First-principles data

Formula & Symmetry & Case & Theory & Remark & Surface energy per unit area [J/m2] \\
\hline
GaAl3Sb3As(210) surface & #31 & - & r2SCAN+rVV10 & - & 0.69 \\
ScHfOs2(210) surface & #225 & - & GGA-PBEsol & - & 2.90 \\
Ca3TeSeS & Imm2 & (103) surface & r²SCAN & - & 0.40 \\
Li2Ca4SiTe3(101) surface & #59 & - & r²SCAN & - & 0.54 \\
W2NiOsB2(012) surface & #31 & without spin polarization & r²SCAN & - & 3.14 \\
CaMgCl4 & I41/a & (105) surface & r2SCAN+rVV10 & - & 0.37 \\
Ta3Co4Be7B(110) surface & #225 & without spin polarization & r²SCAN & - & 3.06 \\
TaNb2O6(010) surface & #14 & - & r²SCAN & perhaps lowered by a distortion & 1.18 \\
Ba3TiSnS7(21-31) surface & #173 & - & r²SCAN & perhaps lowered by a distortion & 0.53 \\
YbCN2(01-15) surface & #166 & - & r²SCAN & perhaps lowered by a distortion & 1.22 \\
Ti3NbGaGe7 & Pmm2 & (113) surface & r²SCAN & - & 1.20 \\
In7Ga16ReN24 & Pm & (010) surface & r²SCAN & - & 1.34 \\
AgCd2AlO4 & I-42m & (213) surface & r²SCAN & - & 1.09 \\
SnSi9 & Imm2 & (011) surface & r²SCAN & may be polar & 1.31 \\
B24SbAs23(21-30) surface & #157 & - & r2SCAN+rVV10 & - & 1.50 \\
Nb4CoGa(201) surface & #124 & without spin polarization & r²SCAN & - & 2.58 \\